First-principles data

crystal	symmetry	case	method	remark	result
Br6 Fe1 Zr1	C2/m, No. 12	S dopant on a Br site (site 2 of 2), site fraction 1/24	rVV10	-	net spin moment of the cell 1 μB
KLaTi2O6	Imm2	F substituting for O (site 2 of 3), 1 in 24	r²SCAN	-	computed widest gap near the Fermi level 2.478 eV; computed gap between filled and empty levels 0.000 eV
Ga1 Ni2 Si1	P4/mmm, No. 123	Pd dopant on a Ni site, site fraction 1/16	SOGGA	doubtful: it includes the strain energy of another functional's geometry	substitution energy 0.28 eV
FePt2	I4/mmm	(001) surface, 17.0 Å film	WC	-	work function 5.25 eV
Al3 Mg3 Rh1 Si2(10-10) slab	P-62m, No. 189	d_slab = 17.4 Å	optB88-vdW	doubtful: it includes the strain energy of another functional's geometry	surface energy 0.94 J/m²
Ag1 Pt2 Sc4 Zn1(11-20) slab	R-3m, No. 166	d_slab = 7.0 Å	AM05	doubtful: it includes the strain energy of another functional's geometry	surface energy 1.44 J/m²
IrCo6	P-6m2	Pd substituting for Co (site 4 of 7), 2.08% Pd	r²SCAN	-	density of states within about 0.4 eV of the Fermi level 0.853 states/eV per atom; spin polarisation near the Fermi level -56.15 %; net spin moment of the cell 86.6 μB; largest spin moment on one atom 1.934 μB
Ga1 Rh1 Zn2(0001) slab	P63/mmc, No. 194	d_slab = 7.9 Å	HSE06	doubtful	density of states within about 0.2 eV of the Fermi level 0.377 states/eV per atom
Cr2 Mo1 S2 Se4	P3m1, No. 156	-	rVV10	-	volume 19.7 Å³ per atom
As2 Nb5 Si1	C2/c, No. 15	neutral As-on-Si antisite defect, 32-atom supercell, elemental reference states	HSE06	doubtful: it includes the strain energy of another functional's geometry	defect formation energy 0.79 eV
As4 Cd1 Ge1 Si1 Zn1	I-4, No. 82	-	HLE16	-	mean electron mass 0.06 electron masses
Cu1 Mg1 Pd2	P4/mmm, No. 123	neutral Pd-on-Mg antisite defect, calculated in a cell of 32 atoms	GGA-PBEsol	-	density of states within about 0.4 eV of the Fermi level 0.322 states/eV per atom
La3Pd2Si2N3	I4/mmm	Ga substituting for Si, 1 in 10	r²SCAN	-	density of states within about 0.4 eV of the Fermi level 0.320 states/eV per atom
Ba1 Ga1 In1 O5 Sr1	Cm, No. 8	-	r²SCAN	doubtful: it includes the strain energy of another functional's geometry	energy of formation -2.50 eV per atom
ZrSnS3Se	Pmn21	-	PET-OMat-S+D3(BJ) (machine-learned potential)	-	shear modulus (Hill average) 19.72 GPa; Young's modulus (Hill average) 50.20 GPa; Poisson's ratio (Hill average) 0.273
Co4 Pd1 Sc5(1 1 0) slab	P4/mmm, No. 123	d_slab = 8.7 Å	r²SCAN+rVV10	-	density of states within about 0.2 eV of the Fermi level 0.835 states/eV per atom